Computed values

Task: estimate the HSE06-D3//r2SCAN+rVV10 result for TaCl5 adsorbed on the hydroxylated anatase TiO2 (001) surface (4.7 terminal OH nm⁻²) (coverage 0.78 per nm², intact) (remark: not checked against measurements; the real surface's reconstruction is left out).
Answer: adsorption energy (negative if bound) -1.76 eV